* Pr₂AuP₂O (C2/m, monoclinic): r²SCAN Fermi-level density of states g(EF) in the presence of SOC 0.06 per eV per atom
* CaPtP (Pmc2₁, orthorhombic): r²SCAN Fermi-level density of states g(EF) in the presence of SOC 0.07 per eV per atom, atomization energy per atom with SOC 4.81 eV/atom
* YbSiTe₃ (R3̄, rhombohedral): r2SCAN+rVV10 Fermi-level density of states g(EF) in the presence of SOC 0.92 per eV per atom
* HgSbAs (R3m): r2SCAN+rVV10 Fermi-level density of states g(EF) in the presence of SOC 0.18 per eV per atom
* Hf₄NbC₄ (I4/m, tetragonal): r²SCAN Fermi-level density of states g(EF) in the presence of SOC 0.46 per eV per atom, atomization energy per atom with SOC 7.67 eV/atom
* HfRuP (P6̄2m, hexagonal): r²SCAN Fermi-level density of states g(EF) in the presence of SOC 0.68 per eV per atom, atomization energy per atom with SOC 6.31 eV/atom
* SrIr (R3̄m, rhombohedral): r2SCAN+rVV10 Fermi-level density of states g(EF) in the presence of SOC 0.77 per eV per atom
* cubic Laves phase PuNi₂: r²SCAN Fermi-level density of states g(EF) in the presence of SOC 0.80 per eV per atom
* Cu₂FeSnS₄ (copper iron tin sulfide) (P4̄2m, tetragonal): r²SCAN Fermi-level density of states g(EF) in the presence of SOC 0.012 per eV per atom
* Ta₅B₆ (Cmmm, orthorhombic): r²SCAN Fermi-level density of states g(EF) in the presence of SOC 0.23 per eV per atom, atomization energy per atom with SOC 7.64 eV/atom
* Ce₂Ni₃AuSn₄ (P4̄m2, tetragonal): r²SCAN Fermi-level density of states g(EF) in the presence of SOC 0.56 per eV per atom
* EuPtAs (I4₁md, tetragonal): r²SCAN Fermi-level density of states g(EF) in the presence of SOC 1.20 per eV per atom
* 4Hc-TaSe2 (P63mc): r2SCAN+rVV10 Fermi-level density of states g(EF) in the presence of SOC 0.61 per eV per atom
* VWTe₄ (Cm, monoclinic): r2SCAN+rVV10 Fermi-level density of states g(EF) in the presence of SOC 0.32 per eV per atom
* AgZnBi (C2/m, monoclinic): r2SCAN+rVV10 Fermi-level density of states g(EF) in the presence of SOC 0.28 per eV per atom
* HfTa₃C₄ (Pm3̄m, cubic): r²SCAN Fermi-level density of states g(EF) in the presence of SOC 0.27 per eV per atom, atomization energy per atom with SOC 8.17 eV/atom